- LiNbO3-type magnesium metastannate: DFT-r2SCAN compression modulus 177 GPa
- In2LuAlS6 (R3): MACE-MPA-0 (machine-learned potential) compression modulus 77 GPa
- CaPbSeO6 (P312): DFT (LDA) compression modulus 108 GPa
- LaAu2Sn2 (P21/m): PET-OMat-S (machine-learned potential) compression modulus 75 GPa
- L12 tantalum trialuminide: DFT-PBEsol compression modulus 132 GPa
- CaAuAs (P63mc): DFT-PBEsol compression modulus 64 GPa
- VTaNbC3 (Imm2): PET-OMat-S (machine-learned potential) compression modulus 286 GPa
- NiAs-type IrSn: DFT-r2SCAN compression modulus 172 GPa